DFT results

* aqueous [Sb(H2PO4)(OH)2(H2O)2], roughly square pyramidal, singlet, ligand bound by 1 phosphoryl O, protonated at phosphoryl O ×2; ligand, in any protonation state: phosphate: ωB97M-V/SMD//B3LYP-D4 with no outer waters Wiberg bond order from Sb to the ligand's phosphoryl O 0.48, lowest Wiberg index between antimony and a hydroxo ligand 0.64, largest Sb–O(hydroxo) Wiberg bond index 0.66, smallest Sb–O(water) Wiberg bond index (WBI) 0.12, maximum Sb–OH₂ Wiberg bond index 0.18